Calculated properties

| Crystal | Space group | Case | Theory | Remark | Result |
|---|---|---|---|---|---|
| cubic Mn$_{3}$Ga | #225 | (110) surface, 4.0 Å thick | r2SCAN | not the ground state; doubtful | spin polarization P close to the Fermi level 3.99 %; largest atomic spin magnetic moment 3.278 μ_B |
| TiCrFe$_{2}$S$_{4}$ | #10 | - | RPBE | doubtful: the average over energy may be far from the value at the Fermi level itself, and can even change the other way | spin polarization P close to the Fermi level -75.01 % |
| MnPd$_{4}$Zn | #11 | (010) surface, 4.1 Å thick | LDA | not the ground state; doubtful | spin polarization P close to the Fermi level -3.27 % |
| Mo3Ru6Co | P3m1 | - | PBEsol | - | spin polarization P close to the Fermi level -2.23 %; largest atomic spin magnetic moment 1.311 μ_B |
| L12 Ni$_{3}$Pt | - | - | PBEsol | - | spin polarization P close to the Fermi level -51.34 %; G$_{H}$ 104.0 GPa; Young's modulus E in the Hill approximation 272.3 GPa; largest atomic spin magnetic moment 0.720 μ_B; mixing energy relative to Pt and Ni in the Fm$\bar{3}$m structure -62.26 meV atom⁻¹ |
| HfTaCr4N6 | P3m1 | Ru substituting for Cr (site 2 of 4), 25% Ru | PBE | not the ground state | spin polarization P close to the Fermi level 15.16 %; largest atomic spin magnetic moment 1.893 μ_B |
| WVS₄ | P-6m2 | neutral interstitial lithium atom (Liᵢ), 24 atoms per supercell | r²SCAN+D3(BJ) | - | spin polarization P close to the Fermi level -71.23 %; total spin magnetic moment of the cell 2.959 μ_B; largest atomic spin magnetic moment 0.757 μ_B |
| MnFeTe2 | P-3m1 | - | PBEsol | doubtful | spin polarization P close to the Fermi level 7.16 % |
| LiBa$_{3}$Ru$_{2}$O$_{9}$ | #194 | - | PBE | not the ground state | spin polarization P close to the Fermi level 52.17 %; largest atomic spin magnetic moment 1.127 μ_B |
| K$_{2}$Au$_{3}$ | - | slab model of the (100) surface, ~7 Å thick, outermost Au replaced by Ni | PBEsol | - | spin polarization P close to the Fermi level -80.49 %; largest atomic spin magnetic moment 0.758 μ_B |
| bcc elemental iron | #229 | (111) surface, 4.1 Å thick | PBE | - | spin polarization P close to the Fermi level -32.39 %; largest atomic spin magnetic moment 2.838 μ_B |
| Ti2MnOs | Fm-3m | - | PBEsol | doubtful | spin polarization P close to the Fermi level -38.86 %; largest atomic spin magnetic moment 0.823 μ_B |
| iron monoaluminide | - | slab model of the (110) surface, ~8 Å thick, outermost Al replaced by Sn | PBE | - | spin polarization P close to the Fermi level -47.79 %; largest atomic spin magnetic moment 2.304 μ_B |
| IrCo | R-3m | (11-20) surface, 6.5 Å film | LDA | - | spin polarization P close to the Fermi level -8.02 %; largest atomic spin magnetic moment 1.494 μ_B |
| NiFe | P-6m2 | (11-20) surface, 4.9 Å film | PBEsol | doubtful | spin polarization P close to the Fermi level -75.15 % |
| CoAgAl$_{2}$ | - | slab model of the (110) surface, approximately 8 Å thick, indexed in the unit cell of the ordered structure | WC | doubtful | spin polarization P close to the Fermi level -8.14 % |